Simulation summary

Within TM, a neutral Ag-site vacancy (site 1 of 5) in Al3InAg12 (P4/mmm) (periodic cell with 32 atoms) is found to have a density of states within about 0.4 eV of the Fermi energy of 0.329 states/eV per atom. Zr replacing Hf in AlFe2Hf (P4/mmm) (x_Zr = 12.5%) was studied in BEEF-vdW, where its density of states within about 0.4 eV of the Fermi energy equals 1.040 states/eV per atom, its near-EF spin polarization equals -44.62 %, its total magnetization of the cell equals 5.99 μ_B and its largest local spin magnetic moment μ_spin equals 0.497 μ_B. Within HSE06, Nb replacing vanadium (next to 8 Ni and 4 V) in Ni5V3 (Pbam) (1-in-12 replacement) is found to have a density of states within about 0.4 eV of the Fermi energy of 0.580 states/eV per atom. A neutral Al-site vacancy in Al2AuZr (P4/mmm) (periodic cell with 32 atoms) was studied in PBEsol, where its density of states within about 0.4 eV of the Fermi energy equals 0.450 states/eV per atom. Ba2F5 (Ibam) was studied in r2SCAN, where its density of states within about 0.4 eV of the Fermi energy equals 0.989 states/eV per atom. Within PBEsol, CuPd2Sc3 (P-3m1) is found to have a density of states within about 0.4 eV of the Fermi energy of 0.741 states/eV per atom, a polycrystalline shear modulus in the Voigt-Reuss-Hill approximation of 39.21 GPa, a VRH Young's modulus of 105.7 GPa, a C11 of 173.7 GPa, a C12 of 90.09 GPa and a C13 of 82.79 GPa. SnHgCu2Se3Te (Cm) was studied in OFR2, where its density of states within about 0.4 eV of the Fermi energy equals 0.164 states/eV per atom. Neutral Al on the As site (next to 1 Al and 3 Ga) in AlGaNAs (Cm) (periodic cell with 36 atoms) was studied in HSE06, where its density of states within about 0.4 eV of the Fermi energy equals 0.114 states/eV per atom. Within r2SCAN, Br replacing B in MnB2 (P6/mmm) (1-in-16 replacement) is found to have a density of states within about 0.4 eV of the Fermi energy of 0.268 states/eV per atom, a near-EF spin polarization of 7.80 %, a total magnetization of the cell of 0.110 μ_B and a largest local spin magnetic moment μ_spin of 3.664 μ_B. Mg substituting for Sn in PtCuZn3Sn2 (P63/mmc) (1 in 12) was studied in r2SCAN, where its density of states within about 0.4 eV of the Fermi energy equals 0.241 states/eV per atom. Within SOGGA11, MnPt2Ni5 (Pmmm) is found to have a density of states within about 0.4 eV of the Fermi energy of 1.560 states/eV per atom, a near-EF spin polarization of -10.35 % and a largest local spin magnetic moment μ_spin of 2.995 μ_B. Within HSE06, W replacing Mo (next to 8 Ta) in Mo4Ta5 (P-3m1) (1-in-16 replacement) is found to have a density of states within about 0.4 eV of the Fermi energy of 0.664 states/eV per atom.